DFT results

1. clean W(110) vs. a-Si3N4 bearing 4.3 NH2/nm² and 4.3 NH/nm², initial uptake of tetrakis(dimethylamido)hafnium after the inhibitor butanoic acid (100 Pa; a full layer wherever it stays), p_precursor = 10 Pa: transition-state theory on rev-vdW-DF2//r²SCAN+rVV10 (no better than guessing on published processes) (remark: this method missed its lab check on sticking probabilities; first steps on ideal surfaces, not a film's selectivity; one patch of a glass that a learned potential made; the limits are for a further step that takes 1 s or no time; the slab has a lower form; this approach missed its lab check on selectivity; uptake on Si3N4 may be too low; uptake on W(110) is rough) lower bound on the base-10 logarithm of the uptake rate on W(110) relative to Si3N4 at 150 °C 52.4, lower bound on the base-10 logarithm of the uptake rate on W(110) relative to Si3N4 at 250 °C 42.4, lower bound on the base-10 logarithm of the uptake rate on W(110) relative to Si3N4 at 350 °C 35.6, log10(uptake rate on W(110) / uptake rate on Si3N4) at 150 °C, upper limit 54.5, log10(uptake rate on W(110) / uptake rate on Si3N4) at 250 °C, upper limit 44.0, log10(uptake rate on W(110) / uptake rate on Si3N4) at 350 °C, upper limit 37.0